Computed values

HSE06 gives Y8Cu5AuZn2 (I4/mmm) (remark: doubtful: it includes the strain energy of another functional's geometry) an energy of mixing from Y4Au3Zn and Y4Cu3Zn in the P4/mmm structure of -1.239 meV/atom.